When the reaction O-Sb(OEt)2* + Te(SiMe3)2 → O-Sb(OEt)(Te(SiMe3))* + SiMe3(OEt) (ligand swap with a co-reactant; following O-H* + Sb(OEt)3 → O-Sb(OEt)2* + EtOH; the grafted Sb is bonded to one O of the surface) on low-cristobalite SiO2(101) with 4.9 single silanol groups per square nanometre (1.63 nm² simulation cell) is calculated with rev-vdW-DF2//r2SCAN+rVV10 (remark: not checked against measurements; includes a rearrangement after desorption), the desorption energy of the gaseous product is -0.18 eV.

We ran HSE06-D3(BJ)//r2SCAN+rVV10 on the etch step *GaCl + *N + HF(g) + HF(g) → *GaCl-F + *N-H + HF(g), where F is shared with Ga and Ga (HF splitting its H-F bond over GaCl and N, with a second HF as the proton's relay) on GaN(0001) with 0.75 ML Cl (relative to top-layer Ga) (1.05 nm² cell, N site starting with 1.93, 1.94, 1.95 and 1.98 Å bonds to Ga) (remark: not checked against measurements; a better way to the gas may need less; other bonds change too; the polar slab has an unscreened field; the product isn't quite the equation's) and found that its desorption energy of the gaseous product is 0.02 eV.

When the reaction O-H* + O-TaCl4* → (O)2TaCl3* + HCl (later ligand exchange; following O-H* + TaCl5 → O-TaCl4* + HCl; the grafted Ta is bonded to one O of the surface; one surface proton has also moved) on amorphous Ta2O5 with 4.7 OH per nm² (1.27 nm² cell) is calculated with RPBE//r2SCAN+rVV10 (remark: not checked against measurements; includes a rearrangement after desorption; may be largely strain; one patch of a glass that a learned potential made), the desorption energy of the gaseous product is 0.00 eV.

When the reaction Si-H* + Co(iPr-amd)2 → Si-Co(iPr-amd)* + HiPr-amd (ligand exchange on a hydrogen-ended surface; iPr-amd = N,N'-diisopropylacetamidinato) on Si(100)-(2×1), with one H on each dimer atom (1.18 nm² cell) is calculated with HSE06-D3(BJ)//r2SCAN+rVV10 (remark: not checked against measurements), the desorption energy of the gaseous product is 1.62 eV.

We ran RPBE//r2SCAN+rVV10 on the etch step (*N)2(*NH)SiCl + HF(g) + H2O(g) → (*N)2SiClF···*NH2 + H2O(g) (HF adding across the Si-N back bond (to *NH), with H2O as the proton's relay) on β-Si3N4(0001) with 6.0 NH2 and 6.0 NH per nm² (1.50 nm² cell) (remark: not checked against measurements; includes a rearrangement after desorption; other bonds change too) and found that its desorption energy of the gaseous product is -1.62 eV.

When the etch step (*Ge)SiI3 + I(g) → *Ge• + SiI4(g) (I• breaking the last Si-Ge back bond, from the Si side) on Ge(111) covered by 1 ML H (one per top Ge atom) (in-plane supercell area: 1.25 nm2) is calculated with rev-vdW-DF2//r2SCAN+rVV10 (remark: not checked against measurements; its electronic state is in doubt), the desorption energy of the gaseous product is 0.41 eV.

When the etch step *Al + *OH + HF(g) → *Al-F + H2O(g) (HF turning OH into H2O) on hydroxylated α-Al2O3(1-102), with 4.1 terminal OH and 4.1 bridging OH per nm² (1.22 nm² cell) is calculated with RPBE//r2SCAN+rVV10 (remark: not checked against measurements; a better way to the gas may need less), the desorption energy of the gaseous product is 1.04 eV.

When the etch step *OH + *OH → *O + H2O(g) (H2O forming from OH and a neighbouring OH; once the site has reacted with 2 HF) on clean (-111)-oriented slab of monoclinic ZrO2 (in-plane supercell area: 1.33 nm2) is calculated with r2SCAN+rVV10 (remark: not checked against measurements; a better way to the gas may need less), the desorption energy of the gaseous product is 1.84 eV.